First-principles data

hexagonal Ru [P6$_{3}$/mmc], interstitial C paired with interstitial H, 96-site supercell, pair separation 3.49 Å, 1 common host neighbor, C coordinated by 6 Ru and H by 6 Ru | r2SCAN meta-GGA | change in relaxation volume upon pair formation: 0.0 Å3 | maximum displacement d$_{max}$ of the host atoms: 0.12 Å | QTAIM atomic charge q(C): -0.84 e | d$_{min}$(C-Ru): 1.99 Å | QTAIM atomic charge q(H): -0.20 e | d$_{min}$(H-Ru): 1.91 Å
cubic Mo [Im$\bar{3}$m], Ru_Mo + N_i defect complex, 108-site supercell, pair separation 4.84 Å, 1 common host neighbor, N coordinated by 6 Mo | r2SCAN meta-GGA | change in relaxation volume upon pair formation: -0.4 Å3 | maximum displacement d$_{max}$ of the host atoms: 0.41 Å | QTAIM atomic charge q(Ru): -0.81 e | d$_{min}$(Ru-Mo): 2.68 Å | offset Δr(Ru) from the lattice site: 0.15 Å | QTAIM atomic charge q(N): -1.51 e